Simulation summary

SnCuLa3S7 (P63, no. 173) was studied in r²SCAN, where its ε(0) equals 16.
BaBr2 (Pbca, no. 61) was studied in r²SCAN+rVV10, where its density equals 4.42 g/cc, its E_hull (compound itself excluded from the hull) equals 50 meV atom⁻¹ and its E_coh equals 4.24 eV/atom. In the lab, BaBr2 (Pnma) shows a density of 4.78 g/cm³ (298 K) and a cohesive energy of 275.8 kcal/mol.
double perovskite ScLiK2F6 (temperature: 300) was studied in Boltzmann equation in PET-MAD (on a structure that the potential relaxed and DFT didn't), where its orientationally averaged κph at room temperature from the BTE with MLIP force constants equals 1.80 W m⁻¹ K⁻¹, its κL along the highest-κL direction (BTE, MLIP, 300 K) equals 1.80 W m⁻¹ K⁻¹, its lattice thermal conductivity along the least conductive direction at room temperature (BTE, machine-learned potential) equals 1.80 W m⁻¹ K⁻¹, its ratio of κL along the most conductive direction to that along the least conductive at room temperature (Boltzmann transport, ML interatomic potential) equals 1.00, its κL,avg (300 K, isotopically pure, BTE, MLIP) equals 1.80 W m⁻¹ K⁻¹ and its MLIP-BTE average phonon linewidth normalized by frequency at room temperature equals 7.9 %.
Within r²SCAN, ScLiS2 (P-3m1, no. 164) is found to have a ΔEf of -2.0 eV/atom.